When the (110) surface plane of Fr₂NaAlCl₆ in Fm3̄m (7.3 Å film) is calculated with r²SCAN, the electron affinity (EA) is 2.18 eV.

When the (110) surface of SnS2 in I-42d (10.1 Å film) is calculated with HSE06, the electron affinity (EA) is 4.60 eV. Experiment gives SnS2 (P-3m1) an electron affinity of 4.16 eV (single crystal, 300 K, slight surface contamination, possible band bending, XPS and IPES).

We ran PBEsol on the (001) surface plane of FrCdI₃ in C2/m (12.2 Å film) and found that its electron affinity (EA) is 2.90 eV.

When the (101) surface plane of PtTe in P4₂/mmc (13.6 Å film) is calculated with r2SCAN+SOC, the electron affinity (EA) is 4.79 eV.

When the (110) surface of SrHN in I4mm (13.2 Å film) is calculated with HSE06, the electron affinity (EA) is 1.00 eV.

We ran r²SCAN on a two-dimensional (2D) nanosheet of Ca₂HgI₄ in R3̄m (2 layers) and found that its electron affinity (EA) is 2.77 eV.

When a (010)-oriented film of FrLi₂As (about 14 Å thick (on the ordered crystal's own axes), with In for the outermost Li) is calculated with HSEsol, the electron affinity (EA) is 3.08 eV.

We ran HSE06 on the (100) surface plane of ordered In₀.₈Al₀.₂Sb in I4̄m2 (9.1 Å film) and found that its electron affinity (EA) is 3.67 eV.

When the (100) surface plane of ordered Ga₀.₈Al₀.₂Sb in I4̄ (4.8 Å film) is calculated with HSE06, the electron affinity (EA) is 4.20 eV.

When the (010) surface plane of NaAlSe₂ in C2/c (13.2 Å film) is calculated with MS1, the electron affinity (EA) is 2.63 eV.

We ran HISS on the point defect S(Se)⁰ (3-fold site) in a sheet of Sb₆S₄Se₂Te₃ (30-atom cell) (remark: doubtful) and found that its electron affinity (EA) is 4.29 eV.

We ran HISS on a two-dimensional (2D) nanosheet of AsP in P3m1 (4 layers) (remark: doubtful: this k-mesh is coarse for a metal) and found that its electron affinity (EA) is 5.46 eV.

When the (110) surface of SnGe2 in Imma (9.9 Å film, hydrogen-capped) is calculated with r2SCAN+rVV10, the electron affinity (EA) is 3.52 eV.

We ran LDA on the (110) surface plane of CsHO in Pnma (9.2 Å film) and found that its electron affinity (EA) is 1.20 eV.

When the (112̄0) surface plane of AcGaF₆ in R3̄m (7.1 Å film) is calculated with HSE06, the electron affinity (EA) is 2.31 eV.

We ran rVV10 on a two-dimensional (2D) nanosheet of Sn₂TeSe₆ in C2/m (1 layer) and found that its electron affinity (EA) is 5.28 eV.

We ran HSE06 on a neutral V vacancy in a sheet of VPO5 (28-atom cell) (remark: doubtful) and found that its electron affinity (EA) is 7.16 eV.

When the (100) surface of GdCuO3 in Pnma (12.5 Å film) is calculated with PBEsol, the electron affinity (EA) is 5.57 eV.

We ran HISS+SOC on the (001) surface plane of CsAgTeS₃ in P2₁/c (12.2 Å film) and found that its electron affinity (EA) is 4.45 eV.

When the (100) surface plane of GaI₂ (gallium diiodide) in C2 (20.6 Å film) is calculated with r2SCAN+rVV10, the electron affinity (EA) is 3.89 eV.

When the (010) surface plane of Cd₂HgO₃ in Imm2 (10.8 Å film) is calculated with HLE17, the electron affinity (EA) is 6.21 eV.

We ran LDA on a two-dimensional (2D) nanosheet of HfZr₂S₆ in P3̄1m (1 layer) and found that its electron affinity (EA) is 5.49 eV.

When the (001) surface plane of KLiO in Cmce (9.6 Å film) is calculated with HSEsol, the electron affinity (EA) is 1.66 eV.

When the (010) surface of Ba2RuO2Se2 in C2/m (8.0 Å film) is calculated with r²SCAN, the electron affinity (EA) is 3.03 eV.